DFT (PBEsol) gives CuY$_3$O$_6$ in P-1 a shear modulus (Hill average) of 65.82 GPa, a Young's modulus (Hill average) of 172.2 GPa, a Poisson's ratio (Hill average) of 0.308, a longitudinal speed of sound in a polycrystal of 6.508 km/s and a transverse speed of sound in a polycrystal of 3.429 km/s.
HSE06+BSE gives Rb3CoH6 in Fm-3m (+2.4% biaxial strain in the (111) plane, other dimensions held) a median energy of the optical transitions of 7.053 eV.
r2SCAN+SOC predicts that Al$_2$Ga$_3$V$_3$ in Pmmm has a density of states within about 0.2 eV of the Fermi level of 0.672 states/eV per atom.
r2SCAN meta-GGA predicts that Na$_6$Si$_2$O$_7$ in P2/c has a theoretical smallest direct gap of 4.085 eV.
PET-OMat-S (machine-learned potential) gives Ga6TeSSe in #8 a lowest optical phonon at the zone centre (negative if imaginary) of 27.07 cm⁻¹.
DFT-LDA predicts that SbB4N5 in I-4 has a theoretical band gap of 0.3 eV.
OFR2 predicts that NbHfMgC in P2/m has a formation energy of -0.4 eV/atom.
r2SCAN meta-GGA predicts that Au$_2$Ca$_4$Se in P2$_1$/m has a density of states within about 0.4 eV of the Fermi level of 0.480 states/eV per atom.
DFT (PBEsol) predicts that ordered Si$_{0.5}$Sn$_{0.5}$ in I-4 (remark: doubtful) has a mean electron effective mass of 0.26 m_e.
DFT (PBEsol) gives ZnAuCu$_3$ in C2/c a density of states within about 0.2 eV of the Fermi level of 0.299 states/eV per atom.
DFT-LDA predicts that CS$_2$ in P4$_2$/mnm ((001)-plane biaxial strain: +2.25%) (remark: doubtful) has a hole mass (harmonic mean over directions) of 1.193 m_e.
DFT (PBEsol) gives Y$_4$Sr$_4$Ba in I4/mmm (keeping the BaSr$_4$Ca$_4$ lattice) a density of states within about 0.2 eV of the Fermi level of 2.415 states/eV per atom.
r2SCAN+D3(BJ)-ATM+SOC predicts that C$_6$Br$_6$ in P2$_1$/c ((100)-plane biaxial strain: -0.75%) has a hole mass (harmonic mean over directions) of 2.314 m_e.
PBEsol+DMFT gives Ti$_5$Te$_4$ in I4/m a largest lasting moment of a d shell in the paramagnet of 0.254 μB, a largest instantaneous moment of a d shell of 1.704 μB and a mass enhancement of the quasiparticles of 1.299.
DFT (PBEsol) gives Co$_3$Ir in Imm2 a net magnetic moment of 1.2 μB/atom.
r2SCAN meta-GGA predicts that FeVTa$_6$ in Pmmm has a net magnetic moment of 0.1 μB/atom.
HSE06 hybrid DFT predicts that Cu2TlCsI4 in #23 has a formation energy of -0.8 eV/atom.
HSE06 hybrid DFT gives Mg3In2O6 in R3m a volume of 13 Å³/atom.
r2SCAN+rVV10 gives W$_3$TaSe$_8$ in P-6m2 a lattice constant a of 3.345 Å, a lattice constant c of 26.19 Å, a density of 8.930 g/cm³ and a mean distance to the nearest neighbour of 2.549 Å.
rev-vdW-DF2 gives TiSnPtS6 in R3 a volume of 21 Å³/atom.
PET-OMat-S (machine-learned potential) gives L12-ordered AgCu$_3$ a formation energy of 0.1 eV/atom.
r2SCAN meta-GGA predicts that Zn$_4$MgSe$_4$Te in Imm2 (remark: doubtful) has a hole mass (harmonic mean over directions) of 0.363 m_e.
HSE06 hybrid DFT predicts that ordered Si$_{1.5}$Sn$_{0.5}$C in P3m1 has a volume of 15 Å³/atom.
RPA@r2SCAN gives AuV in P2$_1$/m (remark: doubtful: it includes the strain energy of another functional's geometry) a formation energy of 0.0 eV/atom.
DFT (PBEsol) predicts that AgScSrTe$_3$ in C2/m has a bulk modulus of 46 GPa.
HSE06 hybrid DFT predicts that ordered YTe$_{0.5}$S$_{0.5}$ in P6$_3$/mmc has a density of states within about 0.2 eV of the Fermi level of 0.207 states/eV per atom, a shear modulus (Hill average) of 47.03 GPa, a Young's modulus (Hill average) of 118.2 GPa, an elastic constant C11 of 123.2 GPa, an elastic constant C12 of 48.72 GPa and an elastic constant C13 of 62.02 GPa.
HSE06 hybrid DFT gives ZnNi$_3$Hf$_4$ in P4/mmm a formation energy of -0.3 eV/atom.
GLLB-SC gives ScBiSn$_2$Se$_2$S$_3$ in Cm ((001)-plane biaxial strain: +1.2%) a theoretical band gap of 1.2 eV.
DFT-LDA predicts that ordered Al$_{0.5}$Ga$_{0.5}$ in R-3m ((0001)-plane biaxial strain: -0.5%) has a density of states within about 0.2 eV of the Fermi level of 0.397 states/eV per atom and a mean Fermi velocity of 14.07 10⁵ m/s.
rVV10 predicts that C$_{16}$H$_{14}$IN$_3$Se$_2$ in P1 (remark: doubtful: the cell isn't fully relaxed) has a theoretical band gap of 2.2 eV.
PET-OMat-S (machine-learned potential) predicts that Mn$_3$Fe$_7$ in P3m1 (applied [0001]–[11-20] shear of +4.5%) has an energy relative to the unstrained cell of 7.093 meV/atom and a shear stress of 4.829 GPa.
r2SCAN meta-GGA predicts that PbSrGe$_2$O$_6$ in Fm-3m has a shear modulus (Hill average) of 127.7 GPa, a Young's modulus (Hill average) of 313.8 GPa, an elastic constant C11 of 315.6 GPa, an elastic constant C12 of 131.7 GPa and an elastic constant C44 of 159.0 GPa.